Simulation summary

perovskite KTaO3:Nb (6 Nb_Ta per 8 f.u.), Cm structure, one quasi-random supercell, no external stress, pseudo-cubic axes a, b, c from shortest to longest
functional: DFT (LDA)
remark: not checked against measurements; one mode may be slightly unstable; includes local shifts around the defects
mean polar displacement Δ_Ta along a: 0.038 Å
average b-axis polar displacement of tantalum atoms: 0.038 Å
average Ta polar off-centering along c: 0.037 Å